First-principles data

At the r2SCAN on HSE06 geometries level, P_N-Be_Ga in hexagonal GaN (charge 0, spin 1/2, about Cs symmetry, nucleus: Ga with 4 N at 1.94 to 1.95 Å, 4.77 Å from the atom with the most spin, mean of 2 alike) shows a quadrupole coupling eQVzz/h of ⁶⁹Ga of 3.09 MHz and a net spin on the atom (in its Voronoi cell) of 0.008 electrons.